| Crystal | Space group | Method | Volume [A^3/atom] |
|---|---|---|---|
| MoCu₂ | Fd-3m, No. 227 | MS2 | 12.5 |